Computed values

Q: What does r2SCAN+SOC give for the (100) face of TlCs$_2$Cl$_5$ (space group I4mm, tetragonal) (thickness t = 15.4 Å) (remark: doubtful: it includes the strain energy of another functional's geometry)?
A: The E$_{surf}$ is 0.11 J m-2.